Calculated properties

Interstitial Li in zinc-blende GaAs (space group F-43m) was studied in HSE06 + a hydrogenic model with r²SCAN's band mass (remark: a lower state may be missing; spin-orbit coupling matters here, and is left out; this method missed its lab check), where its transition level above valence band (+1/0) equals 1.36 eV and its transition level below conduction band (+1/0) equals 0.00 eV. B on N's site beside a vacancy of N in free-standing monolayer h-BN was studied in dielectric-dependent range-separated hybrid r²SCAN (remark: such values missed their lab check), where its transition level above valence band (+1/0) equals 2.36 eV, its transition level relative to the vacuum level (+1/0) equals -5.49 eV, its transition level above valence band (0/-1) equals 5.33 eV and its transition level relative to the vacuum level (0/-1) equals -2.52 eV. Within HSE06 + a hydrogenic model with r²SCAN's band mass, Kᵢ in ordered inverse spinel Zn₂SnO₄ (space group P4₁22) (remark: a lower state may be missing; the host's gap may be too narrow; this method missed its lab check) is found to have a transition level above valence band (+1/0) of 3.30 eV and a transition level below conduction band (+1/0) of 0.03 eV. Within DD-r²SCAN, the V(Si)-N(C) associate in 4H-SiC (space group P6₃mc) (lowest-energy configuration for each charge state) (remark: not checked against measurements) is found to have a transition level above valence band (-1/-2) of 2.50 eV, a pressure coefficient of the transition level's height above the valence band (-1/-2) of 6 meV/GPa and a pressure coefficient of the transition level's depth below the conduction band (-1/-2) of -3 meV/GPa. Within DD-r²SCAN, Ag(Si) in beta-Si₃N₄ (space group P6₃/m) (total magnetic moment 4 μB for q = +1 and 3 μB for q = 0) (remark: the spin is unsure) is found to have a transition level above valence band (+1/0) of 0.81 eV and a transition level below conduction band (+1/0) of 6.14 eV. Within r²SCAN+rVV10 + SOC, a vacancy of W in free-standing monolayer WS2 (2H) under 2% biaxial compression (remark: such values missed their lab check) is found to have a transition level above valence band (+1/0) of -0.34 eV, a transition level below conduction band (+1/0) of 2.10 eV, a transition level relative to the vacuum level (+1/0) of -5.99 eV, a transition level above valence band (0/-1) of 0.96 eV, a transition level below conduction band (0/-1) of 0.80 eV and a transition level relative to the vacuum level (0/-1) of -4.69 eV. Within r2SCAN, V(O) in alpha-quartz SiO₂ (space group P3₂21) (N↑ − N↓ equivalent to 1 μB at q = +1 and 0 μB at q = 0, higher-lying local minimum at q = 0) (remark: one charge is never the lowest (negative U); this method missed its lab check) is found to have a transition level above valence band (+1/0) of 4.13 eV and a transition level below conduction band (+1/0) of 2.47 eV. Within DD-RSH-CAM, Li(Ta) in B-Ta₂O₅ is found to have a transition level above valence band (+2/+1) of 1.64 eV and a transition level below conduction band (+2/+1) of 4.02 eV. Within HSE06, the Hᵢ-Ga(Si) associate in zinc blende SiGe (chemically ordered alloy, most stable configuration at every charge state) (remark: the pair may not be bound; not checked against measurements) is found to have a transition level above valence band (0/-2) of 1.06 eV, a pressure coefficient of the transition level's height above the valence band (0/-2) of -21 meV/GPa and a pressure coefficient of the transition level's depth below the conduction band (0/-2) of 4 meV/GPa. Pᵢ in w-InN was studied in DD-RSH-CAM + a hydrogenic model with r²SCAN's band mass (remark: an unsure finite-size correction; a lower state may be missing; this method missed its lab check), where its transition level above valence band (+4/+3) equals 0.60 eV, its transition level below conduction band (+4/+3) equals 0.09 eV, its transition level above valence band (+3/+2) equals 0.63 eV, its transition level below conduction band (+3/+2) equals 0.05 eV, its transition level above valence band (+2/+1) equals 0.66 eV and its transition level below conduction band (+2/+1) equals 0.02 eV. When GaN (P63mc) is measured, the defect level above the valence band is 250 meV, or 0.25 eV (for Be, acceptor, optical, approximate, photoluminescence) and the defect level above the valence band is 150 meV, or 0.15 eV (for Be, acceptor). Be(Ga) in α-GaN (total magnetic moment 1 μB for q = 0 and 0 μB for q = -1) was studied in HSE06 (remark: this level is far from its measurements), where its transition level above valence band (0/-1) equals 0.42 eV and its transition level below conduction band (0/-1) equals 2.80 eV. Within G₀W₀@r²SCAN + r²SCAN relaxation energies, K on Ge's site in diamond-cubic Ge (space group Fd-3m) (remark: an unsure finite-size correction; a charge may not be stable; not converged with the cell's size; spin-orbit coupling matters here, and is left out; not checked against measurements) is found to have a transition level above valence band (-1/-2) of 0.65 eV and a transition level above valence band (-2/-3) of 0.82 eV. Interstitial Co in monoclinic HfO2 (space group P21/c) was studied in DD-RSH-CAM (remark: a lower state may be missing; less sure for a partly filled d or f shell; this method missed its lab check), where its transition level above valence band (+3/+2) equals 1.32 eV, its transition level below conduction band (+3/+2) equals 5.47 eV, its transition level above valence band (+2/+1) equals 4.32 eV and its transition level below conduction band (+2/+1) equals 2.46 eV. Within DD-RSH-CAM, Li(Mo) in 2H-MoS₂ (remark: a lower state may be missing) is found to have a transition level above valence band (-1/-2) of 0.88 eV and a transition level below conduction band (-1/-2) of 0.58 eV. Within HISS, V(O) in HfZrO₄ (space group Pc) (O position, neighbour shell 2 Hf + 2 Zr averaging 2.19 Å, spin moment 0 μB at q = 0, 1 μB at q = -1, metastable at q = 0) (remark: this method missed its lab check) is found to have a transition level above valence band (0/-1) of 5.81 eV and a transition level below conduction band (0/-1) of 0.68 eV. Within DD-RSH-CAM, Si(Ge) in rutile GeO₂ (space group P4₂/mnm) (remark: the host's gap may be too wide) is found to have a transition level above valence band (+2/+1) of 0.48 eV, a transition level below conduction band (+2/+1) of 4.75 eV, a transition level above valence band (+1/0) of 1.06 eV and a transition level below conduction band (+1/0) of 4.18 eV. Nb substitutional at the Hf site of freestanding single-layer 1T-HfSe₂ was studied in r²SCAN+rVV10 + SOC (remark: depends on the cell's size; such values missed their lab check), where its transition level above valence band (-1/-2) equals 1.04 eV, its transition level below conduction band (-1/-2) equals -0.26 eV and its transition level relative to the vacuum level (-1/-2) equals -4.68 eV. Within HSE06, V(Al) in sapphire (Al₂O₃) (N↑ − N↓ equivalent to 2 μB at q = -1 and 1 μB at q = -2, higher-lying local minimum at q = -1) is found to have a transition level above valence band (-1/-2) of 1.63 eV and a transition level below conduction band (-1/-2) of 6.49 eV. Within rev-vdW-DF2, the S vacancy (V_S) in a free-standing puckered SnS monolayer (remark: an unsure charge correction; such values missed their lab check) is found to have a transition level above valence band (-1/-2) of 1.58 eV, a transition level below conduction band (-1/-2) of -0.07 eV and a transition level relative to the vacuum level (-1/-2) of -3.21 eV. Within DD-RSH-CAM, P(Ga) in CuAu-I GaAlAs₂ (ordered alloy) is found to have a transition level above valence band (+2/+1) of 0.82 eV, a transition level below conduction band (+2/+1) of 1.22 eV, a transition level above valence band (+1/0) of 1.14 eV, a transition level below conduction band (+1/0) of 0.89 eV, a transition level above valence band (0/-1) of 1.78 eV and a transition level below conduction band (0/-1) of 0.25 eV. Pt adatom on free-standing monolayer 2H-MoSe₂ was studied in rev-vdW-DF2 (remark: such values missed their lab check), where its transition level above valence band (0/-1) equals 1.66 eV, its transition level below conduction band (0/-1) equals -0.17 eV and its transition level relative to the vacuum level (0/-1) equals -3.87 eV. Within HSE06, Mo(In) in cubic In₂O₃ (lowest-energy configuration for each charge state) (remark: not checked against measurements) is found to have a transition level above valence band (+2/+1) of 2.29 eV, a pressure coefficient of the transition level's height above the valence band (+2/+1) of -11 meV/GPa and a pressure coefficient of the transition level's depth below the conduction band (+2/+1) of 48 meV/GPa. Within DD-RSH-CAM, C(N) in 2H-AlN (remark: an unsure finite-size correction; a charge may not be stable; this method missed its lab check) is found to have a transition level above valence band (+5/+4) of 0.76 eV and a transition level below conduction band (+5/+4) of 5.64 eV. Within r²SCAN with HSE06 band edges, Mo(Sc) in ScAl₇N₈ (space group Cm) (ordered alloy) (remark: less sure for a partly filled d or f shell; the host's gap may be too narrow) is found to have a transition level above valence band (+2/+1) of 2.09 eV, a transition level below conduction band (+2/+1) of 3.26 eV, a transition level above valence band (+1/0) of 4.09 eV and a transition level below conduction band (+1/0) of 1.26 eV.